First-principles data

We ran DFT (PBEsol) on Li2TlMnBr6 [P-1] and found that its lowest zone-center optical phonon frequency (negative if imaginary) is 31.94 cm^-1.
We ran PET-MAD-S 1.6 (machine-learned potential) on LaRhGa [P4/nmm] and found that its lowest zone-center optical phonon frequency (negative if imaginary) is 76.45 cm^-1.